Calculated properties

tetragonal ZnCdO2 in #115; LDA (remark: doubtful: it includes the strain energy of another functional's geometry); energy of mixing ΔE_mix (reference states: CdO and ZnO, both in space group F-43m): 20.14 meV/atom